First-principles data

Cr2 Hf1 S6 Sc1 (R3, No. 146) by r²SCAN → saturation magnetization 0.42 T, spin polarisation P(EF) 100 %